detailed balance with unit sticking on optB88-vdW//rev-vdW-DF2 predicts that CpH adsorbed on Si-terminated TiSi(210) (axes b < c < a) (remark: the same calculation in rev-vdW-DF2 missed its lab check on binding energies) has a log10 of the desorption rate constant in s⁻¹ (200 °C) of 8.4, a log10 of the desorption rate constant in s⁻¹ (300 °C) of 10.0 and a log10 of the desorption rate constant in s⁻¹ (400 °C) of 11.1. r²SCAN gives an O atom (of a hydroxyl; neighbours Ga at 1.93 Å (which has 4 O), Ga at 1.95 Å (5 O); H at 0.978 Å; 0.98 Å from the defect) at interstitial H (charge +1; as a hydroxyl; nearest metals Ga at 2.4 Å, Ga at 2.5 Å, Zn at 2.7 Å, Ga at 3.0 Å and Ga at 3.1 Å) in amorphous InGaZnO4 (remark: such values missed their lab check; a learned potential made the glass) a quadrupole coupling C_Q of ¹⁷O of 6.39 MHz and a field-gradient asymmetry η of 0.79. RPBE gives H2S on clean Ir(111) (coverage 0.98 per nm², reacted: split into S (on Ir) and 2 × H (on Ir), 2 S-H bonds opened) (remark: the same calculation in r2SCAN+rVV10 missed its lab check; other products may be lower) a reactive adsorption energy from the gas (negative if exothermic) of -2.12 eV. PBEsol ΔSCF on r2SCAN+rVV10 geometries gives a surface Si atom (bonded to 4 Ni and Si, and to Cl and Hf of the adsorbate; 0.1 Å below the adsorbate-free surface's top heavy atom) beside intact adsorbed HfCl4 on clean NiSi(010) surface (indexed in Pnma with b as the shortest axis) (areal coverage of 0.89 per square nanometer) (remark: its lab check passed, but had no case like this; the thin slab distorts; the surface is metastable, as it has a lower form) a core-level Si 2p3/2 binding energy (from the Fermi level, calibrated to one measured line) of 100.37 eV and a core-level Si 2p3/2 binding-energy shift (relative to the substrate's own line) of 0.60 eV. rev-vdW-DF2//r2SCAN+rVV10 gives the reaction Et* + H* → C2H6 (ligand's removal by adsorbed hydrogen; following C2H6 → Et* + H*) on unpassivated Mo(110) surface (1.12 nm² simulation cell) (remark: not checked against measurements) a reaction energy (to the separated products) of 1.00 eV, a reaction energy (to the adsorbed products, before desorption) of 0.76 eV and a desorption energy of the gaseous product of 0.24 eV. HISS gives F on O's site in amorphous In-Ga oxide (In:Ga = 1:2) (at an O site originally bonded to Ga at 1.85 Å, In at 2.12 Å, In at 2.19 Å, Ga at 2.21 Å, Fermi level at the conduction band minimum, against ½F2 and ½O2) (remark: a learned potential made the glass; not checked against measurements; one site in one model; the ion has left its site, so it's more like an interstitial near a neutral vacancy) a formation energy (charge -1) of 0.71 eV. r2SCAN+rVV10 gives one yttrium atom on a suspended hexagonal BN single layer containing a double vacancy (at the highest point of the minimum-energy path through the sheet) a distance from the sheet's mid-plane of 0.00 Å, a Bader charge of Y of 1.92 e, a Hirshfeld moment of Y of 0.21 μB, a net spin moment of 1 μB, a shortest Y-N distance of 2.08 Å and a shortest Y-B distance of 2.41 Å. GGA-PBEsol gives a rutile TiO2 supercell (8 formula units) containing 1 oxygen vacancy and 2 Y substituting for Ti (min-energy config. found, (110) film, +2% biaxial strain, SG Imm2, ideal rutile axes, a ≤ b) (remark: not checked against measurements; for one orientation of the dopants; undoped rutile TiO2 comes out much too soft; includes local shifts around the defects) a mean polar displacement of Ti along a of 0.075 Å, a mean polar displacement of Ti along b of 0.075 Å, a mean polar displacement of Ti along c of 0.000 Å and an ionic polarization from formal charges of 9.9 μC/cm². r²SCAN gives the antiphase boundary on (0 1 1) with displacement vector 1/2[1 0 0] in fluorite PtAl2 (remark: not checked against measurements) an antiphase boundary energy of 0.459 J/m². HSE06-D3(BJ)//r2SCAN+rVV10 gives the reaction O-H* + HfCp(OMe)3 → O-Hf(OMe)3* + CpH (HfCp(OMe)3 = (cyclopentadienyl)trimethoxohafnium) on a-Al2O3 with a surface OH coverage of 7.2 per nm² (1.11 nm² periodic slab model) (remark: r2SCAN+rVV10 missed its lab check on barriers; a higher saddle may lie on the way; a lower path may exist; crowded by its periodic images; one patch of a glass that a learned potential made; other bonds change too; the slab has a lower form) an activation barrier (from the adsorbed state) of 1.02 eV and a transition-state energy (relative to the separated reactants) of -0.94 eV. RPBE predicts that Sn-for-Ru substitution at the Σ5 (310)[001] symmetric tilt grain boundary in RuAl of CsCl type (1 solute atom per 0.84 nm²) (remark: not checked against measurements) has a Rice-Wang change in the work of separation per solute atom (negative if embrittling) (solute at its most stable site on either fracture surface) of -2.42 eV. r2SCAN on HSE06 geometries gives interstitial Ti in beta-Si3N4 (P63/m) (charge 0, spin 1, about Ci symmetry, nucleus: Si with 4 N at 1.73 to 1.74 Å, 3.47 Å from the atom with the most spin, mean of 2 alike, the lower in isotropic coupling's size of 2 such) (remark: this charge is never the stable one; the isotropic part lacks core polarization) an isotropic ²⁹Si hyperfine coupling a of -1.71 MHz and an axial ²⁹Si hyperfine coupling b (A∥ = a + 2b) of 0.60 MHz. r2SCAN+rVV10 predicts that one H2O molecule in a-SiO2 after densification (min.-energy site, 1 cell, d(center–nearest atom) = 2.74 Å in pristine glass, min. contact d(H···O) = 2.10 Å) (remark: not checked against measurements; the glass is a bond-switching model) has a solution energy (from the free gas, negative if bound) of -0.61 eV and a zero-point correction to the solution energy of 0.07 eV. scalar-relativistic r2SCAN predicts that an isolated neutral Zn–Lu atom pair (lowest electronic state found, positive when Lu carries the partial positive charge) has a dipole moment (2.4 Å apart) of 0.59 D, a dipole moment (2.6 Å apart) of 0.74 D and a dipole moment (2.8 Å apart) of 0.86 D. r2SCAN+rVV10 gives a freestanding (112)-oriented tetragonal ZrO2 (P42/nmc) thin film with a thickness of 8 cation layers (Miller indices referred to a 3.6 × 3.6 × 5.2 Å cell, clean surface) (remark: not checked against measurements; it may have no barrier to the lower form; only metastable; the k-mesh can miss a band edge) an ionisation energy (mean of both faces) of 5.57 eV, an electron affinity (mean of both faces) of 1.62 eV and a calculated band gap (counting any surface states) of 3.95 eV. HSE06-D3(BJ)//r2SCAN+rVV10 predicts that the reaction Ga (second layer) + Si (top layer) → Ga (top layer) + Si (second layer) (direct exchange between the top two layers; the two bonded atoms swap places directly, with no adatom or vacancy to help) on clean Si(001)-(2×1) surface (2.36 nm² simulation cell) (remark: not checked against measurements; a bare dimer is flat rather than buckled in some state; its electronic state is in doubt) has a reaction energy of -0.57 eV and a reaction energy (to the product, at the best site found) of -0.65 eV. LC-ωPBE-D3(BJ)/SMD//B3LYP-D4 gives the breaking of the silicon–silicon bond in SiH2(OH)-Si(GeH3)3 (a molecular model of SiGe) by the OH⁻ ion in water (1 M etchant, 3 more waters treated explicitly, associative channel) (remark: this method missed its lab check) a Gibbs energy of the reactant complex relative to the separated reactants (25 °C) of -6.7 kJ/mol, a Gibbs energy of the first transition state relative to the separated reactants (Si-O forms, 25 °C) of 47.3 kJ/mol, a Gibbs energy of the first intermediate relative to the separated reactants (adduct, 25 °C) of 18.0 kJ/mol, a Gibbs energy of the second intermediate relative to the separated reactants (with the bond broken and a new group on the center, 25 °C) of -7.0 kJ/mol, a Gibbs energy of the third transition state relative to the separated reactants (H transfer, 25 °C) of 3.0 kJ/mol and a Gibbs energy of the product complex relative to the separated reactants (25 °C) of -82.2 kJ/mol. HSE gives the fluorine–hydrogen complex (F_i–H_i) in baddeleyite-type HfO2 (charge +1, spin 1/2, about C1 symmetry, nucleus: Hf with 7 O at 2.05 to 2.24 Å, 3.06 Å from the atom with the most spin) (remark: the isotropic part lacks core polarization) an isotropic ¹⁷⁷Hf hyperfine coupling a of -6.41 MHz and an axial ¹⁷⁷Hf hyperfine coupling b (A∥ = a + 2b) of -0.19 MHz. transition-state theory on ωB97M-V//PBE0-D3(BJ) gives the gas-phase reaction Mo(NtBu)2(NMe2)2 → Mo(NtBu)2H(NMe2) + MeN=CH2 (remark: not checked against measurements) a log10 of the high-pressure rate constant in s⁻¹ (200 °C) of -7.9, a log10 of the high-pressure rate constant in s⁻¹ (300 °C) of -4.3 and a log10 of the high-pressure rate constant in s⁻¹ (400 °C) of -1.7. r2SCAN+rVV10 on rescaled r2SCAN geometries predicts that Br trapped at a vacancy of Al in CuAl2 (I4/mcm) (Br next to 6 Al and 4 Cu) (remark: not checked against measurements; the small cell strains the interstitial, raising its energy) has a binding energy of interstitial Br to the vacancy (positive if they attract, without zero-point energy) of 2.10 eV and a binding energy of interstitial Br to the vacancy (positive if they attract, with zero-point energy from r2SCAN) of 2.11 eV. r²SCAN gives GaN (gallium nitride) (#186) (B4 structure, tensile axis ∥ [2-1-13], uniaxial stress state) a distance between the Ga-N neighbours that the load stretches most (at 12.5% tensile strain) of 2.066 Å, a distance between the Ga-N neighbours that the load stretches most (at 15% tensile strain) of 2.098 Å, a distance between the Ga-N neighbours that the load stretches most (at 17.5% tensile strain) of 2.135 Å, a distance between the Ga-N neighbours that the load stretches most (at 20% tensile strain) of 2.202 Å, a distance between the Ga-N neighbours that the load stretches most (at 21.2% tensile strain) of 2.255 Å and a distance between the Ga-N neighbours that the load stretches most (at 22.5% tensile strain) of 2.535 Å. GGA-PBEsol gives Ti-doped monoclinic HfO2 (P21/c) with 12.5% of cation sites substituted (on a (001) polar-phase template at 0% epitaxial strain, in its own energetically favored orientation, one Hf28Ti4O64 quasirandom configuration) (remark: not checked against measurements) a mean static permittivity (at fixed strain) of 20.7, a static permittivity normal to the film (at fixed strain, with its long axis along the film's normal and its twofold axis in the film's plane) of 16.6, a mean optical permittivity of 5.27, a lowest principal static permittivity (at fixed strain) of 16.1, a middle principal static permittivity (at fixed strain) of 22.6 and a highest principal static permittivity (at fixed strain) of 23.5. scalar-relativistic r2SCAN gives an isolated pair of neutral Kr and La atoms (lowest electronic state found) a highest occupied orbital energy (0.35 Å apart) of -3.60 eV, a highest occupied orbital energy (0.4 Å apart) of -3.94 eV, a highest occupied orbital energy (0.45 Å apart) of -3.45 eV, a highest occupied orbital energy (0.5 Å apart) of -3.82 eV, a highest occupied orbital energy (0.6 Å apart) of -3.28 eV and a highest occupied orbital energy (0.7 Å apart) of -2.10 eV. ωB97M-V/C-PCM//B3LYP-D4 gives Sn–O bond cleavage in Sn(CH3)(OH)2-OSn(OH)2CH3 (tin-oxo photoresist cluster model) by HCl in aqueous solution (extra explicit H2O: 3, etchant: 1 mol/L, preassociated, pathway: metal binds incoming ligand first) (remark: this method missed its lab check; the metal has fewer neighbors than in many solids, so may react far more easily than its film; the metal may hold too few waters; ωB97M-V's barriers on metals are below measured ones; forms with a further bridge, which can be much lower, were left out) a Gibbs energy barrier at 25 °C (largest rise from the reactants or any minimum reached first) of 35.2 kJ/mol and a log10 of the Eyring rate per bond in s⁻¹ (25 °C, 1 mol/L of preassociated etchant) of 6.6.